{"formula": "O vacancy near the interface of amorphous Al2O3 on bixbyite In2O3(001)", "case": "d = 5.1 Å from interface 2 into a-Al2O3, local coordination 3 × Al", "xc": "HISS", "remark": "one site in one model; shallow levels aren't counted; a nearby site is lower; a lower state of another sort isn't counted; the defect moves or rebonds away from this site; a lower structure may be missing", "charge state q of lowest formation energy for E_F from VBM to CBM of bixbyite In2O3 [e]": 2}